DFT results

| Compound | Case | Functional | Smallest bond length d(Cu–Cu) [Å] | Length of the longest copper–copper bond [Å] | Cu–P(ads) bond length [Å] |
|---|---|---|---|---|---|
| Cu(111) (clean surface) | surface Cu atom (bonded to 9 Cu, and to P of the adsorbate; 0.3 Å above the adsorbate-free surface's top heavy atom) beside intact adsorbed P(NMe2)3, adsorption density 1.14 nm⁻² | r2SCAN+rVV10 | 2.55 | 2.72 | 2.30 |